Computed values

[DFT-r2SCAN] bixbyite diindium trioxide [Ia-3], C_O–W_In pair, C1-symmetric defect with net charge +1: bond length C-W (at the defect) = 1.826 Å, net spin moment = 0 μB
[HSE06 at r²SCAN's lattice] monoclinic hafnium(IV) oxide, C_O–W_Hf pair, defect charge -2, O site with CN = 4, C1 point symmetry: bond length C-W (at the defect) = 2.035 Å